Within optB88-vdW//rev-vdW-DF2, Al(C2H5)3Cl on Al/Ru-terminated RuAl(110) (remark: the same calculation in rev-vdW-DF2 missed its lab check; a bond is so stretched that an adsorbate may be little more than its pieces; some starts fell apart, so it may be short-lived) is found to have a formation energy referenced to solid Al and gas-phase CH4, HCl and H2 of 1.29 eV.

interstitial H near the interface of Al2O3 on Ge(001) (5.8 Å into the amorphous Al2O3 from interface 2, the lower (001) face of Ge against Al2O3, bonded to 1 O at charge +1, bonded to 2 Al at charge -1, Fermi level at the VBM of Ge, against H2 molecules) was studied in HSE06 hybrid DFT (remark: one site in one model; its depth differs with its charge; not checked against measurements), where its E_f (q = -1) equals 2.26 eV.

O_i point defect near the interface of a-La2O3 on a-SiO2 (3.3 Å from interface 1 inside amorphous La2O3, coordinated by 3 La + 1 O in the 0 charge state and by 4 La in the -2 state, Fermi level at the a-La2O3 valence-band maximum, isolated O2 molecule as reference) was studied in r2SCAN meta-GGA (remark: one site in one model; the defect moves or rebonds away from this site; not converged with the cell's size; not checked against measurements), where its E_f (q = -2) equals 1.33 eV.

H interstitial near the Si3N4–Si(111) interface (2.4 Å into the Si from interface 1, bonded to 1 Si when charged +1 and to 1 Si when charged -1, Fermi level set to the Si valence-band maximum, relative to H2 molecules) was studied in HISS (remark: one site in one model; not checked against measurements), where its E_f (q = +1) equals -0.58 eV, its E_f (q = 0) equals 1.33 eV and its E_f (q = -1) equals 2.60 eV.

the NiCl adsorbate on the NiSi(111) slab with mixed Ni–Si termination and a pre-existing H adlayer of 2.6 atoms/nm² (supercell area of 1.16 nm²) was studied in optB88-vdW//rev-vdW-DF2 (remark: the same calculation in rev-vdW-DF2 missed its lab check on clean surfaces; the layer rearranges into a higher form than its reference, and a lower one may exist), where its E_f [reference phases: Ni(s), HCl(g), H2(g)] equals -1.58 eV and its adsorption energy difference from the bare surface (positive if weaker) equals 0.33 eV.

Within r2SCAN+rVV10//rev-vdW-DF2, HCO adsorbed on the Mo(321) surface precovered with 2.7 × 10^14 CH2CHCH2/cm² (supercell area of 1.11 nm²) (remark: the same calculation in rev-vdW-DF2 missed its lab check on clean surfaces) is found to have a formation energy (gas-phase references: CH4, H2O, H2) of 0.48 eV and an adsorption energy difference from the bare surface (positive if weaker) of 0.27 eV.

Rh(cyclo[CCHCHCHCH])(C2H4)2 on Rh(100) was studied in optB88-vdW//rev-vdW-DF2 (remark: the same calculation in rev-vdW-DF2 missed its lab check; an adsorbate's ring lies on the surface, and has nearly left its metal), where its E_f [reference phases: Rh(s), CH4(g), H2(g)] equals 6.95 eV.

Al-site Ge near the a-Al2O3/a-InGaZnO4 interface (0.5 Å into the amorphous Al2O3 from interface 2, at a site bonded to 4 O, Fermi level at the VBM of amorphous InGaZnO4, against Ge and fcc Al) was studied in r2SCAN meta-GGA (remark: one site in one model; not checked against measurements), where its E_f (q = +1) equals 2.33 eV.

Al(C2H5)Cp adsorbed on Al/Cu-terminated θ-CuAl2(101) was studied in RPBE//rev-vdW-DF2 (remark: the same calculation in rev-vdW-DF2 missed its lab check), where its E_f [reference phases: Al(s), CH4(g), H2(g)] equals 8.09 eV.

an atomic H adsorbate on the Al termination of Al3Ti(110) after preadsorption of C to an areal density of 11.4 atoms/nm² (supercell area of 1.4 nm²) was studied in optB88-vdW//rev-vdW-DF2 (remark: the same calculation in rev-vdW-DF2 missed its lab check on clean surfaces; the surface itself rearranges; may include a further rebuilding of the surface), where its formation energy w.r.t. H2 gas equals -0.67 eV and its adsorption energy difference from the bare surface (positive if weaker) equals -0.53 eV.

SiH3SiH2SiH2* on CsCl-structured RuSi(110), Ru/Si-terminated, precovered with 14.4 Si nm⁻² (supercell area of 0.97 nm²) was studied in r2SCAN+rVV10//rev-vdW-DF2 (remark: the same calculation in rev-vdW-DF2 missed its lab check on clean surfaces; the surface itself rearranges), where its E_f (vs. SiH4(g), H2(g)) equals -0.47 eV.

Within RPBE//rev-vdW-DF2, Mo((CH3)3CN)(N(CH3)2) adsorbed on Mo/Si-terminated tetragonal MoSi2(110) (remark: the same calculation in rev-vdW-DF2 missed its lab check) is found to have a formation energy referenced to solid Mo and gas-phase CH4, NH3 and H2 of 6.04 eV.

an O vacancy near the interface of HfO2/SiO2 on Si(001) (model 2) (3.1 Å into the amorphous HfO2 from interface 3, the second interface of SiO2 with HfO2, at a site bonded to 3 Hf, Fermi level at the VBM of Si, against O2 molecules) was studied in r2SCAN meta-GGA (remark: one site in one model; not checked against measurements), where its E_f (q = 0) equals 6.15 eV.

Within optB88-vdW//rev-vdW-DF2, HCOO adsorbed on Ir(111) precovered with 1.9 (EtCp) per nm² (1.61 nm² cell) (remark: the same calculation in rev-vdW-DF2 missed its lab check on clean surfaces) is found to have a formation energy (gas-phase references: H2O, CH4, H2) of 1.04 eV.

interstitial O near the amorphous-SiO2-on-amorphous-InGaZnO4 interface (model 2) (5.1 Å into the amorphous SiO2 from interface 1, bonded to 2 Si at charge 0, Fermi level at the VBM of amorphous InGaZnO4, against O2 molecules) was studied in HSE06 hybrid DFT (remark: one site in one model; the defect moves or rebonds away from this site; not checked against measurements), where its E_f (q = 0) equals 1.03 eV.

H interstitial near the GeO2–Ge(110) interface (7.7 Å into the Ge from interface 1, bonded to 2 Ge when charged +1 and to 1 Ge when charged -1, Fermi level set to the Ge valence-band maximum, relative to H2 molecules) was studied in r2SCAN meta-GGA (remark: one site in one model; its depth differs with its charge; not checked against measurements), where its E_f (q = -1) equals 1.75 eV.

COOH adsorbed on Al/Cu-terminated η2-CuAl(001) (axes b < c < a) was studied in rev-vdW-DF2 (remark: this method missed its lab check), where its formation energy (gas-phase references: H2O, CH4, H2) equals 0.74 eV.

Within r2SCAN meta-GGA, a vacant Si site near the interface between a SiO2 overlayer and Si0.75Ge0.25(001) constrained to the in-plane lattice of Si (3.5 Å into Si0.75Ge0.25 from interface 1, site bonded to 1 Ge + 3 Si, EF at the Si0.75Ge0.25 VBM, against Si) (remark: one site in one model; a nearby site is lower; a lower state of another sort isn't counted; includes a wider rearrangement of the stack; not converged with the cell's size; not checked against measurements) is found to have an E_f (q = -1) of 4.01 eV.

SiH3SiH2 adsorbed on Si-terminated NiSi2(111) precovered with 15.6 Ni per nm² (1.15 nm² cell) was studied in rev-vdW-DF2 (remark: this method missed its lab check on clean surfaces), where its E_f (vs. SiH4(g), H2(g)) equals -2.39 eV and its adsorption energy difference from the bare surface (positive if weaker) equals -1.67 eV.

an O vacancy near the interface of Hf0.5Zr0.5O2/SiO2 on Si(001) (4.6 Å into the amorphous Hf0.5Zr0.5O2 from interface 2, the first interface of SiO2 with Hf0.5Zr0.5O2, at a site bonded to 2 Hf + 1 Zr, Fermi level at the VBM of Si, against O2 molecules) was studied in HISS (remark: one site in one model; a nearby site is lower; a lower state of another sort isn't counted; not checked against measurements), where its E_f (q = 0) equals 6.39 eV.

Within r2SCAN meta-GGA, a Si vacancy near the interface of SiO2 on Si(111) (7.8 Å into the Si from interface 2, at a site bonded to 4 Si, Fermi level at the VBM of Si, against Si) (remark: one site in one model; a nearby site is lower; a lower state of another sort isn't counted; not checked against measurements) is found to have an E_f (q = 0) of 3.95 eV and an E_f (q = -1) of 4.53 eV.

an O vacancy near the interface of HfO2 on Ge(001) (0.2 Å into the amorphous HfO2 from interface 2, the lower (001) face of Ge against HfO2, at a site bonded to 2 Ge + 1 Hf, Fermi level at the VBM of Ge, against O2 molecules) was studied in HISS (remark: one site in one model; includes a wider rearrangement of the stack; the carrier is trapped on other atoms nearby; not checked against measurements), where its E_f (q = +1) equals 3.68 eV.

Si adatom on Ni-terminated δ-Ni2Si(100) (b < a < c setting) with 3.8 SiCl nm⁻² preadsorbed (supercell area of 1.05 nm²) was studied in RPBE//rev-vdW-DF2 (remark: the same calculation in rev-vdW-DF2 missed its lab check on clean surfaces), where its E_f (vs. SiH4(g), H2(g)) equals -0.48 eV.

Within HISS, an Al vacancy near the Si3N4/polar-Al0.25Ga0.75N interfaces (5.8 Å into the Al0.25Ga0.75N from interface 1, the metal face, (0001), of Al0.25Ga0.75N against Si3N4, at a site bonded to 4 N, Fermi level at the VBM of Al0.25Ga0.75N, against fcc Al) (remark: one site in one model; not converged with the cell's size; a hybrid's energy for a metal is a doubtful reference; not checked against measurements) is found to have an E_f (q = -3) of 16.70 eV.